Computed values

We ran r2SCAN+rVV10 on the ligand transfer F* + Sn(acac)2 → acac* + SnF(acac), which hands acac to a top Si atom (originally bonded to 3 N and 1 F) on β-Si$_3$N$_4$(0001) (θ_F = 6.0 nm⁻², θ_NH = 6.0 nm⁻²) (cell area 1.50 nm²) and found that its zero-point correction to the activation barrier (from the adsorbed state) is -0.03 eV, its zero-point correction to the transition-state energy (relative to the separated reactants) is -0.03 eV and its zero-point correction to the adsorption energy before reaction is 0 eV.

We ran PBE0-D3(BJ)//ωB97X-D3(BJ) on the gas-phase dissociative electron attachment e⁻ + SiH2(NMe2)2 → SiH(NMe2)2⁻ + H (remark: not checked against measurements) and found that its thermochemical threshold energy at 0 K is 2.78 eV.

When the 13 O atoms (those within 4 Å of the defect) at an O vacancy (charge 0; the missing O was bonded to 3 In and 1 Ga; nearest metals Ga at 1.5 Å, In at 1.8 Å, In at 2.4 Å, In at 3.3 Å and Ga at 3.3 Å) in amorphous indium gallium oxide with an atomic In:Ga ratio of 3:1 is calculated with r2SCAN (remark: not checked against measurements; a learned potential made the glass), the mean initial-state O 1s binding-energy shift (relative to the same atoms without the defect) is -0.09 eV.

We ran DD-PBE0 on F on O's site in amorphous In-Ga oxide (In:Ga = 1:1) (at an O site originally bonded to Ga at 2.02 Å, In at 2.09 Å, In at 2.17 Å, In at 2.33 Å, Fermi level at the conduction band minimum, against ½F2 and ½O2) (remark: a learned potential made the glass; not checked against measurements; one site in one model; the ion has left its site, so it's more like an interstitial near a neutral vacancy) and found that its formation energy (charge -1) is -0.38 eV.

We ran RPBE on LiTaO$_3$ (R3c, #161) (LiNbO3-type structure, in hydrostatic tension) and found that its hydrostatic tensile stress (at 0.8% mean linear strain) is 2.33 GPa, its hydrostatic tensile stress (at 2% mean linear strain) is 4.89 GPa, its hydrostatic tensile stress (at 4% mean linear strain) is 6.59 GPa, its hydrostatic tensile stress (at 5% mean linear strain) is 6.63 GPa, its hydrostatic tensile stress (at 6% mean linear strain) is 6.50 GPa and its hydrostatic tensile stress (at 8% mean linear strain) is 7.87 GPa.

When a Ga atom (bonded to 4 O; 3.50 Å from the defect) at an O vacancy (charge 0; the missing O was bonded to 1 In, 2 Ga and 1 Zn; nearest metals In at 1.4 Å, Ga at 1.8 Å, Zn at 2.5 Å, Ga at 2.5 Å and Ga at 3.5 Å) in a-In–Ga–Zn–O with cation ratio In:Ga:Zn = 1:2:1 is calculated with r2SCAN (remark: not checked against measurements; a learned potential made the glass; with the core hole its sign may differ), the initial-state Ga 1s binding-energy shift (relative to its element's mean in the defect-free film) is -0.30 eV and the initial-state Ga 1s binding-energy shift (relative to the same atom without the defect) is 0.01 eV.

When the In–Pt pair (neutral atoms, isolated) (lowest-lying state found, measured from the free-atom dissociation limit) is calculated with scalar-relativistic r2SCAN (remark: not checked against measurements; lacks spin-orbit coupling, which matters here), the interaction energy (1.8 Å apart) is 5.050 eV, the interaction energy (2 Å apart) is -0.711 eV and the interaction energy (2.2 Å apart) is -2.813 eV.

When the post-reactive complex for MoF$_6$ + AlH(CH$_3$)$_2$ → MoHF$_5$ + Al(CH$_3$)$_2$F (ligand exchange, gas phase) (singlet state) is calculated with ωB97X-D3(BJ), the Al-F distance (bond that the reaction forms) is 1.65 Å and the Al-F Mayer bond order (bond that the reaction forms) is 1.11.